Computed values

Task: estimate the r²SCAN result for K3Li2RhF9 (P-3m1, No. 164).
Answer: V/N 13.4 Å^3/atom

Task: estimate the r2SCAN+rVV10 result for Ba4P2I (R-3m, No. 166).
Answer: avg. Bader vol. (Ba) 41.9 Å3, avg. Bader vol. (P) 45.0 Å3 and avg. Bader vol. (I) 54.2 Å3

Task: estimate the r2SCAN+rVV10 shifted to the HSE06 gap result for C16H17ClO4 (P-1, No. 2).
Answer: zero-frequency electronic refractive index 1.72, high-frequency dielectric constant 2.95, real refractive index (589 nm) 1.76, optical birefringence (λ → ∞) 0.294, birefringence Δn at 589 nm 0.332 and Abbe's number 24

Q: What does r²SCAN give for SrCaAu4In2 (R-3m, No. 166)?
A: The product of resistivity and electron mean free path along the least favourable axis is 20.9 ×10⁻¹⁶ Ω m².

Task: estimate the r2SCAN+rVV10 result for RbK2SbCl6 (R3, No. 146).
Answer: principal EFG component Vzz at the Rb site 1.52 ×10²¹ V/m², EFG asymmetry parameter η at the Rb site 0.00, absolute value of the nuclear quadrupole coupling constant of rubidium 4.90 MHz, highest NQR transition frequency for Rb 2.45 MHz, principal EFG component Vzz at the Sb site -1.58 ×10²¹ V/m² and EFG asymmetry parameter η at the Sb site 0.00

Task: estimate the r²SCAN result for CaSeO4 (Cmcm).
Answer: bulk modulus 62 GPa

Task: estimate the r²SCAN result for Ba3Zr2TiO9 (P-3m1).
Answer: slope of Eg versus pressure 18.9 meV/GPa, calculated hydrostatic deformation potential of the gap (dE_g/dlnV) -3.19 eV, calculated direct band gap deformation potential ∂Eg,dir/∂ln V -3.53 eV and incompressibility K 168 GPa

Q: What does r2SCAN+rVV10 give for PtGeS4 (P2/m, No. 10)?
A: The in-plane effective electron mass m*e,∥ is 0.57 mₑ, the electron DOS effective mass is 1.6 mₑ, the electron effective density of states (Nc) at 300 K is 5.2e+19 cm⁻³, the energy separation between the two lowest conduction bands is 0.85 eV, the mh* is 0.96 mₑ and the effective hole mass in the layer plane is 2.2 mₑ.

Task: estimate the r2SCAN+rVV10 shifted to the HSE06 gap result for AgPb2US5 (Cmc21).
Answer: zero-frequency electronic refractive index 2.94, high-frequency dielectric constant 8.63, real refractive index (589 nm) 3.40, optical birefringence (λ → ∞) 0.288, birefringence Δn at 589 nm 0.480 and photon energy hν at the 1 per micron onset of direct absorption 1.85 eV

Q: What does r²SCAN give for Cu6InO8 (Fm-3m)?
A: The lightness in the CIE L*a*b* color space is 53, the a* value is -5, the CIE b* is -9 and the CIELAB chroma C* is 10.

Task: estimate the r²SCAN result for NbCr4Al (F-43m, No. 216).
Answer: C_abs/V of a small sphere in water (400–700 nm) 9.7 μm²/μm³ and C_abs/V of a small sphere in water (700–1350 nm) 2.3 μm²/μm³

Q: What does r2SCAN+U give for Lu2Co2O7 (I41/a, No. 88)?
A: The avg. Bader vol. (Lu) is 11.2 Å3, the avg. Bader vol. (Co) is 6.9 Å3 and the avg. Bader vol. (O) is 11.2 Å3.